Computed values

1. zinc-blende gallium(III) arsenide, N–Be complex (N_As–Be_Ga), defect charge -1, point group C3v: RPBE at r2SCAN's lattice bond length N-Be (at the defect, 64-site cell, one k-point) 1.764 Å